DFT results

| formula | symmetry | system | method | remark | result |
|---|---|---|---|---|---|
| hydroxylated m-ZrO₂(1̄11) surface (4.5 bridging OH/nm²) | - | H2 adsorbed on a full inhibitor layer of aniline (bound by aniline + OH* → C6H6N* + H2O; 2.3 per nm²), 1.33 nm² periodic slab, gas held at 10 Pa | transition-state theory on HSE06-D3(BJ)//r2SCAN+rVV10 | r2SCAN+rVV10 missed its lab check on layers' densities and losses | log10(equilibrium coverage) of the molecularly adsorbed species at 250 °C, as a fraction of sites and with reactions neglected -7.6 |
| 5-coordinate surface site on α-AlF₃(011̄2) | - | reaction Al* + 3 F* + C2H6(g) → Al vacancy + AlF2(C2H5)(g) + HF(g) at a top Al atom (originally bonded to 5 F), 1.92 nm² surface cell | ωB97M-V//r2SCAN+rVV10 | r2SCAN+rVV10 missed its lab check on which materials etch | total reaction energy per atom removed 7.26 eV |
| elementary step H₂* + O* ⟶ OH* + H* on O-precovered Ru(101̄5) at 8.9 O per nm² | - | surface cell area 1.35 nm² | harmonic transition-state theory on RPBE//rev-vdW-DF2 | the layer rearranges into a higher form than its reference, and a lower one may exist; the search may have missed a lower arrangement of the layer | log10 k_fwd (s⁻¹ per site, unit coverages) at 200 °C 8.4; log10 k_fwd (s⁻¹ per site, unit coverages) at 300 °C 9.0; log10 k_fwd (s⁻¹ per site, unit coverages) at 400 °C 9.5; log10 of the reverse rate constant in s⁻¹ at 300 °C, per site at unit coverages 1.1 |
| the product complex of the gas-phase silylation NbF5 + SiHCl3 → Nb(SiCl3)F4 + HF | - | singlet | ωB97X-D3(BJ) | - | hydrogen–fluorine distance for the bond that the reaction forms 0.96 angstrom; Mayer bond order (MBO) of the H–F bond created during the reaction 0.83 |
| Si(100)-(2×1) with the dangling bond of every dimer atom saturated by one Cl | - | C atom (in C2HF3O2; bonded to 2 O and C, and to Si of the surface) of reacted CF3COOH (inserted into a surface Si-Si bond), coverage 0.85 × 10¹⁴ cm⁻² | HSE06 ΔSCF on r2SCAN+rVV10 geometries | other products may be lower | binding energy Eb of the carbon 1s level with respect to the vacuum level of the surface without adsorbates (calibrated to one measured line) 293.26 eV |
| splitting of AlH₂(N(CH₃)₂)* into AlH₂* and N(CH₃)₂* on the Al/Rh termination of RhAl(110) | - | - | harmonic transition-state theory on RPBE//rev-vdW-DF2 | - | log10 of the rate constant of the forward reaction in s⁻¹ at 200 °C -3.5; log10 of the rate constant of the forward reaction in s⁻¹ at 300 °C -1.0; log10 of the rate constant of the forward reaction in s⁻¹ at 400 °C 0.8; log10 of the reverse rate constant in s⁻¹ at 300 °C, per site at unit coverages 10.3; common logarithm of the reaction probability per molecule striking the surface from the gas at 300 °C 0.0 |
| reaction Sc(acac)* → Sc* + acac* on Al/Sc-terminated Al3Sc(111) | - | acac: acetylacetonate | optB88-vdW//rev-vdW-DF2 | the same calculation in rev-vdW-DF2 missed its lab check; an earlier saddle may be higher | ETS − EIS, with the adsorbed reactant as initial state 1.81 eV |
| one Ca atom on free-standing monolayer 1H-WS2 with one W vacancy | - | - | HSE06+rVV10 on r2SCAN+rVV10 geometries | not checked against measurements; a trap on the path costs more to leave; leaving the opening costs more | penetration barrier through the sheet from the landing site 0.43 eV |
| an isolated pair of neutral Mn and Pt atoms | - | lowest electronic state found, positive if the Pt end is positive | scalar-relativistic r2SCAN | - | dipole moment at R = 0.7 Å -1.98 D; dipole moment at R = 0.8 Å -1.82 D; dipole moment at R = 0.9 Å -1.79 D; dipole moment at R = 1 Å -1.71 D; dipole moment at R = 1.1 Å -1.42 D; dipole moment at R = 1.2 Å 0.85 D |
| Pt | Fm3̄m | free-standing (111) slab, 0.45 nm thick,, number of atomic layers: 2, T: 300 K, transport axis: [12̄1] | PBEsol | not checked against measurements | ballistic conductance per unit width at E − EF = -0.2 eV 11.1 G₀/nm; ballistic conductance per unit width at E − EF = -0.1 eV 11.8 G₀/nm; ballistic conductance per unit width at E − EF = +0.1 eV 11.3 G₀/nm; ballistic conductance per unit width at E − EF = +0.2 eV 9.08 G₀/nm |
| the aqueous cleavage of the Si-N bond of Si(NH2)3-N(SiH3)2 (a cluster model of silicon nitride) by water (helped by H2PO4⁻) | - | 3 further explicit waters, etchant at 1 mol/L, associative path | LC-ωPBE-D3(BJ)/SMD//B3LYP-D4 | this method missed its lab check; the change with temperature is unreliable; probably overstates the barrier, as another protonated group would leave first; a lower path may exist; ωB97M-V's Si-N barriers are far below those from measured etch rates | log10 k (Eyring, per bond, k in s⁻¹, 80 °C, 1 M etchant) -6.6; log10 k (Eyring, per bond, k in s⁻¹, 160 °C, 1 M etchant) -2.7 |
| reaction tmm* → CH2C(CH)CH2* + H* on Al-terminated RuAl(100) | - | tmm: trimethylenemethane | RPBE//rev-vdW-DF2 | - | ETS − EIS, with the adsorbed reactant as initial state 1.68 eV |
| dissociative (e,2e) ionization of gas-phase HfCl(NH₃) to NH₃⁺ and neutral HfCl | - | - | B2GP-PLYP-D3(BJ)//ωB97X-D3(BJ) | not checked against measurements; spin-contaminated | thermochemical onset at 0 K 11.23 eV |
| the first transition state in the aqueous cleavage of the Si-O bond of Si(OPO(OH)2)(OSiH3)2-OSiH3 (a cluster model of SiO2) by acid hydrolysis with H3O⁺ | - | 3 further explicit waters, etchant at 1 mol/L, associative path; at this point: Si-O forms | ωB97M-V/SMD//B3LYP-D4 | - | Wiberg bond index of the Si–O bond to the leaving group 0.75; intrinsic atomic orbital (IAO) charge on the Si center 1.90 e; IAO charge on the leaving O -1.00 e; Wiberg index of the developing Si···O bond 0.25 |
| unimolecular decomposition of ClNO₂(g) to ClNO(g) and O(g) | - | - | r2SCAN-D4//ωB97X-D3(BJ) | not checked against measurements | bond dissociation energy at 0 K 3.29 eV |
| third transition state in the aqueous cleavage of the Si-Si bond of SiH2(OH)-Si(SiH3)(GeH3)2 (a cluster model of SiGe) by HF | - | 3 further explicit waters, etchant at 1 mol/L, associative path; at this point: H transfer | B3LYP-D4/C-PCM | - | Si–Si distance to the leaving group 4.802 angstrom; imaginary frequency magnitude 662 1/cm |
| gaseous Ni(acnac)2 | - | acnac: 4-methylamino-3-penten-2-onato | PBE0-D3(BJ) | a ground state's spin is unsure | dipole moment 2.80 D; HOMO energy, E_HOMO -5.73 eV; computed HOMO–LUMO gap 4.91 eV; E_ZPVE 806.8 kJ/mol; S°_298 618 J/(mol K); calculated harmonic wavenumber of the strongest IR absorption band 1574 1/cm |
| gaseous SiH2(OMe2) | - | name: (dimethyl ether)dihydridosilicon | ωB97X-D3(BJ) | - | silicon–hydrogen distance (centre to ligand) 1.529 angstrom; silicon–oxygen distance 1.990 angstrom; H-Si-H bond angle 93 degrees; H–Si–O interatomic angle 89 degrees |
| non-crystalline InGaZnO₄ formed by cooling at 3 kelvin per picosecond | - | O atom (bonded to 2 In and 1 Zn; 3.64 Å from the defect) at an O vacancy (charge +2; the missing O was bonded to 2 Ga and 1 Zn; nearest metals Ga at 1.9 Å, Ga at 2.0 Å, Zn at 2.7 Å, Zn at 2.8 Å and Zn at 3.2 Å) | r2SCAN | such values missed their lab check; a learned potential made the glass | oxygen-17 quadrupolar coupling C_Q 4.81 MHz; EFG tensor asymmetry 0.55 |
| LiCaGe₂ (lithium calcium germanide) | Pnma | after r2SCAN structural relaxation, unit cell with b < a < c | HSE06 + Boltzmann transport with a constant relaxation time | the same calculation in r2SCAN missed its lab check on Hall coefficients for a constant mean free path; so anisotropic that a polycrystal's value can lie far from the mean | ordinary low-field Hall coefficient RH for B ∥ a at 295 K (negative for electrons) 4.91 ×10⁻¹⁰ m³/C; low-field ordinary Hall constant at 295 K for a field applied along the b direction (positive if hole-like) 16.4 ×10⁻¹⁰ m³/C; low-field ordinary Hall coeff. (295 K, B ∥ c, n-type negative) 5.59 ×10⁻¹⁰ m³/C; directionally averaged low-field Hall coefficient R0 at T = 295 K 8.98 ×10⁻¹⁰ m³/C |
| otherwise clean Si₀.₅Ge₀.₅(001)-(2×1) coherently strained to Si (−2.0% strain) | - | reaction H* + H* → H2(g) (recombinative desorption) at the two atoms of one dimer (Si-H and Ge-H), 2.36 nm² surface cell | rev-vdW-DF2//r2SCAN+rVV10 | r2SCAN+rVV10 missed its lab check on barriers; a higher saddle may lie on the way; one random arrangement of the alloy; other bonds change too; the reference surface relaxed to a lower form; the surface rearranged as it relaxed | energy barrier 1.86 eV; reverse barrier height with respect to the products in their adsorbed state 0.61 eV |
| amorphous Ga-Zn oxide (Ga:Zn = 1:5) | - | Zn atom (neighbours O at 1.89, 1.93, 1.94 and 2.02 Å; nearest metal Ga at 2.95 Å; 3.18 Å from the defect) at an O vacancy (charge +1; the missing O was bonded to 2 Ga and 1 Zn; nearest metals Ga at 1.4 Å, Ga at 1.7 Å, Zn at 2.6 Å, Zn at 3.1 Å and Zn at 3.2 Å) | LAK on r2SCAN geometries | not checked against measurements; a learned potential made the glass; the structure isn't a minimum in HSE06; the isotropic part lacks core polarization; this form is never the stable one in HSE06 | ⁶⁷Zn isotropic hf coupling -5.4 MHz; principal ⁶⁷Zn hyperfine coupling constant of smallest magnitude -5.2 MHz; principal value of A(⁶⁷Zn) with the second-largest magnitude -5.4 MHz; ⁶⁷Zn HFC tensor principal value of greatest magnitude -5.5 MHz |
| m-HfO₂ | - | Rh on the Hf site (RhHf), spin state with total moment 2 μB for defect charge +1 and 1 μB for defect charge 0 | HSE06 | the spin is unsure | charge-state transition level (0/+) referenced to the VBM 0.90 eV; charge-state transition level (0/+) under the CBM 4.82 eV |
| the gas-phase reaction Nb(NtBu)(OiPr)3 → Nb(NtBu)H(OiPr)2 + Me2CO | - | - | transition-state theory on r2SCAN-D4//PBE0-D3(BJ) | not checked against measurements; the saddle lies below the separated products | log10 k∞ (s⁻¹) at 200 °C -6.5; log10 k∞ (s⁻¹) at 300 °C -2.9; log10 k∞ (s⁻¹) at 400 °C -0.4 |